First-principles data

1. Cl substituting for Si at the coincidence interface of B20 CoSi(001) with TiN(001), one solute atom per 0.77 nm², matched at 4:9 surface cells, rotated by 0°, TiN strained by -2.4% and -2.4%: r2SCAN (remark: not checked against measurements; an idealized interface, with no sites tried inside the TiN; r2SCAN probably overstates its magnetism; the host has moments that may be an artifact; the interface was relaxed in a higher electronic state) free-surface segregation energy from a substitutional site in bulk CoSi (negative if bound) (solute on the CoSi fracture surface) -5.31 eV